First-principles data

crystal; symmetry; system; functional; remark; result
CaAg9In2; R-3m; neutral Ca vacancy, Ca-rich; DFT (r2SCAN); -; "formation energy of the unrelaxed defect 2.60 eV; total moment difference (final − initial) 0.0 Bohr magnetons"
hexagonal YNi5(10-11); P6/mmm, no. 191; terminated by a half layer of Ni over Ni and YNi2; DFT (r2SCAN); -; perpendicular relaxation of the outermost nickel atoms away from the slab's central plane -0.12 Å
orthorhombic InSbS3; Pnma, no. 62; Sb_In center; hybrid DFT (HSE06); further charges may be stable; "E(2+/0) - E_VBM 0.93 eV; E_CBM - E(2+/0) 1.22 eV"
2H-WTe2; P63/mmc; W vacancy; r2SCAN+rVV10 with HSE06 band edges; -; "zero-phonon transition energy for hole capture by the q = -1 defect 0.74 eV; Franck-Condon shift d_FC for capture of a hole by a center of charge -1 0.08 eV; emission peak energy for radiative hole capture in charge state -1 0.66 eV; full width at half maximum of the emission band at 300 K for hole capture at charge -1 0.15 eV"
cubic calcium difluoride (CaF2); Fm-3m, no. 225; germanium diffusing interstitially, fluorite-type, +2 charge state; hybrid DFT (HSE06); r2SCAN's barrier changed by -0.34 eV from the smaller supercell to the larger, so it may not be converged in the cell's size; 3D migration energy barrier E_m 1.93 eV
rhombohedral Ca2LaN2; R-3m, no. 166; -; r2SCAN+rVV10; -; "layer exfoliation energy 73.6 meV/Å²; energy of exfoliation 171 meV atom⁻¹; interlayer binding energy for an energetically more favourable stacking 74.5 meV/Å²; N(E_F) of the monolayer 0.51 per eV per atom; monolayer WF 3.72 eV"
chalcopyrite zinc silicon diarsenide; I-42d, no. 122; V_Si center; r2SCAN with HSE06 band edges; further charges may be stable; "E(2-/3-) - E_VBM 1.19 eV; E_CBM - E(2-/3-) 0.58 eV; E(3-/4-) - E_VBM 1.59 eV; E_CBM - E(3-/4-) 0.17 eV"
hexagonal Ca3Mg3In2Ga(0001); P-62m, no. 189; terminated by Ca3Ga over Mg3In2; DFT (r2SCAN); -; workfunction 2.88 eV
Mn2CoGa; Imm2; (101) surface, ending in Mn over Mn and Ga and, on the other side, ending in Co over Ga; DFT (r2SCAN); -; "mean surface energy γ 1.93 J/m²; mean surface stress (f_xx + f_yy)/2 (tension positive) 1.5 N/m"
theta-aluminium oxide; C2/m, no. 12; (Mg_Al–Si_Al) defect complex; PBE0; -; "complex binding energy (energy cost of separating the pair) for Mg_Al[0] + Si_Al[+] ⇌ (Mg_Al-Si_Al)[+] 0.22 eV; complex binding energy (energy cost of separating the pair) for Mg_Al[-] + Si_Al[+] ⇌ (Mg_Al-Si_Al)[0] 0.63 eV; complex binding energy (energy cost of separating the pair) for Mg_Al[-] + Si_Al[-] ⇌ (Mg_Al-Si_Al)[2-] -0.03 eV"
guanajuatite (bismuth triselenide); -; Pb_Bi center, direct coordinates 0.01 0.25 0.17, Wyckoff symbol 4c; hybrid DFT (HSE06); -; "E(+/-) - E_VBM 0.52 eV; E_CBM - E(+/-) 1.01 eV"
rhombohedral Tl2Pb(SeO4)2(0001); R-3m, no. 166; terminated by Tl over 3 O; r2SCAN+rVV10; -; surface energy σ 0.24 J/m²
ScAlO3 perovskite; Pnma; (121) surface, ending in O over 2 O, O and O, from the bulk band edges; DFT (r2SCAN); -; ionization potential (IP) 7.62 eV
C15 ScCo2(100); -; terminated by a half layer of Sc over 2 Co; DFT (r2SCAN); -; perpendicular relaxation of the outermost scandium atoms away from the slab's central plane -0.11 Å
orthorhombic copper(I) tetrathiophosphate (Cu3PS4); Pmn2_1, no. 31; F_S center, Wyckoff site 4b, x = 0.24, y = 0.67, z = 0.62, growth conditions minimizing the defect formation energy; r2SCAN with HSE06 band edges; -; defect formation enthalpy with the Fermi energy at midgap 1.40 eV
indium orthovanadate-V; -; Sn_In center; hybrid DFT (HSE06); further charges may be stable; "E(+/0) - E_VBM 2.22 eV; E_CBM - E(+/0) 0.82 eV"